DFT results

Task: estimate the r2SCAN result for trigonal BaO6SnTe in P-31c, no. 163.
Answer: ab-plane hole mass 8.4 mₑ and mh* along c 4.3 mₑ

Q: What does r2SCAN give for rhombohedral AlB2LuO6 in R-3, no. 148?
A: The ab-plane hole mass is 2.3 mₑ and the mh* along c is 20 mₑ.

Task: estimate the r2SCAN+rVV10 result for monoclinic Ac2DyTe6Tl3 in C2/m, no. 12.
Answer: hole effective mass at 8° from the normal to the ab plane 0.24 mₑ and hole effective mass perpendicular to that direction 0.30 mₑ

Task: estimate the r2SCAN+rVV10 result for monoclinic C2H11N9O8 in Cc, no. 9.
Answer: valence-band hole effective mass at an angle of 13° to a 9.0 mₑ, hole effective mass at 13° from the normal to the ab plane 31 mₑ and hole effective mass along the b axis 35 mₑ

Q: What does r2SCAN give for monoclinic As2Hg3O8 in P21/c, no. 14?
A: The hole effective mass along a direction 24° from [10−1] is 4.3 mₑ, the [101] hole mass is 5.3 mₑ and the hole effective mass along the b axis is 17 mₑ.

Task: estimate the r2SCAN+rVV10 result for CsNaTiSe3 in Cmcm.
Answer: mh* along c 0.46 mₑ, hole effective mass along the b axis 1.1 mₑ and effective hole mass parallel to a 12 mₑ

Task: estimate the r2SCAN+rVV10 result for monoclinic Br2ClIr in C2/m, no. 12.
Answer: hole effective mass mh* at 14° from the (100) normal 1.9 mₑ, hole effective mass along the b axis 2.7 mₑ and effective mass of holes at 14° to the c-axis 5.7 mₑ

Task: estimate the r2SCAN result for trigonal Be2F8NaRb3 in P-3m1, no. 164.
Answer: ab-plane hole mass 26 mₑ and mh* along c 8.3 mₑ